Calculated properties

GGA-PBEsol run on strontium aluminum niobate (I4/m, #87) finished: static dielectric constant = 27.1 [experimental value: Sr2AlNbO6 (Fm-3m): static permittivity = 25 (ceramic, microwave frequency)]
GGA-PBEsol run on Sn2Ge2RuP4 (P1, #1) (remark: doubtful) finished: static dielectric constant = 24.8
GGA-PBEsol run on ScBiS3 (R3c) finished: static dielectric constant = 35.0
r²SCAN run on SrSnO3 (Imma), +4.5% shear strain between [001] and [100] finished: static dielectric constant = 16.7 [experimental value: unstrained SrSnO3 (perovskite, Pnma): static permittivity = 18 (ceramic, 293 K, at 1 MHz)]